At the DFT-PBE level, MnP-type ZrTe shows a DOS within ~0.2 eV of E_F of 0.427 states/eV per atom.
At the DFT-PBEsol level, trigonal CoPtCu(11-20) surface (P3m1) (5.3 Å thick film) shows a DOS within ~0.2 eV of E_F of 1.078 states/eV per atom, a spin polarization near E_F of -62.09 % and a highest spin moment of any atom of 1.927 μB.